Computed values

r2SCAN+rVV10 gives a free-standing (-111) film of 6 cation layers cut from monoclinic (P21/c) HfO2 (with 2 H2O taken up on each face, doped with 2 N for O and 1 O vacancy per 44 Å² cell, dopants in the middle layers) (remark: not checked against measurements) a ⟨N_cat⟩ of N of 4, an average length of the bonds formed by nitrogen of 2.120 Å, a ⟨q_Bader⟩ of N of -1.70 e, a shortest distance from O vacancy to N of 2.23 Å, a minimum distance between nitrogen atoms of 3.68 Å and a mean change in the vectors of bonds distant from the dopant sites of 0.02 Å.